Calculated properties

According to ωB97X-D3(BJ), the exchange reaction TiF₄(g) + Al(C₂H₅)₃(g) → Ti(C₂H₅)F₃(g) + Al(C₂H₅)₂F(g) has an entropy of the singlet transition state for step 2 of 2 relative to the separated reactants at 298 K and 1 bar of -174.1 J/(mol K) and a ΔZPE‡ relative to separated reactants (singlet path, step 2 of 2) of 6.2 kJ/mol.

According to ωB97X-D3(BJ), the gas-phase silylation MoO2Br2 + Si2H6 → MoO2(SiH3)Br + SiH3Br has a transition-state entropy at 298 K and 1 bar (relative to the separated reactants, singlet path) of -170.1 J/(mol K) and a zero-point contribution to the transition-state enthalpy (relative to the separated reactants, singlet path) of 7.8 kJ/mol.

At the ωB97X-D3(BJ) level, the addition reaction MoO₂I₂ + HCHO → Mo(HCOO)(OH)I₂ in the gas phase shows an entropy of the singlet transition state for step 1 of 2 relative to the separated reactants at 298 K and 1 bar of -164.8 J/(mol K) and a ΔZPE‡ relative to separated reactants (singlet path, step 1 of 2) of 8.1 kJ/mol.

According to ωB97X-D3(BJ), the gas-phase ligand exchange NbF5 + AlH3 → NbHF4 + AlH2F has an entropy of the singlet transition state for step 2 of 2 relative to the separated reactants at 298 K and 1 bar of -146.0 J/(mol K) and a ΔZPE‡ relative to separated reactants (singlet path, step 2 of 2) of 12.6 kJ/mol.

At the ωB97X-D3(BJ) (ωB97X-V for some structures) level, the gas-phase reaction WCl5 + Si(NH2)4 → W(NHSi(NH2)3)Cl4 + HCl (second reactant: a molecular model of an amino group; surface modeled: silicon nitride) (remark: another of the model's groups binds in the highest saddle, which may lie too low) shows a transition-state entropy at 298 K and 1 bar (relative to the separated reactants, doublet path, step 1 of 2) of -188.2 J/(mol K) and a zero-point contribution to the transition-state enthalpy (relative to the separated reactants, doublet path, step 1 of 2) of 9.1 kJ/mol.

At the ωB97X-D3(BJ) level, the gas-phase reaction Hf(CH3O)(MeCp)2(CH3) + Si(NH2)4 → Hf(MeCp)2(CH3)(NH2) + Si(NH2)3(OCH3) (second reactant: a molecular model of an amino group; surface modeled: silicon nitride) shows an entropy of the singlet transition state for step 1 of 2 relative to the separated reactants at 298 K and 1 bar of -221.7 J/(mol K) and a ΔZPE‡ relative to separated reactants (singlet path, step 1 of 2) of 13.4 kJ/mol.

According to ωB97X-D3(BJ), the gas-phase ligand exchange Pt(acac)2 + Al(CH3)3 → Pt(acac)(CH3) + Al(acac)(CH3)2 (acac: acetylacetonate) has a transition-state entropy at 298 K and 1 bar (relative to the separated reactants, singlet path) of -188.0 J/(mol K) and a zero-point contribution to the transition-state enthalpy (relative to the separated reactants, singlet path) of 5.9 kJ/mol.

According to ωB97X-D3(BJ), the vapor-phase oxidative addition (OA) step RhCl(CO)₂ + H₂ → RhH₂Cl(CO)₂ has an entropy of the singlet transition state for step 2 of 2 relative to the separated reactants at 298 K and 1 bar of -124.3 J/(mol K) and a ΔZPE‡ relative to separated reactants (singlet path, step 2 of 2) of 11.1 kJ/mol.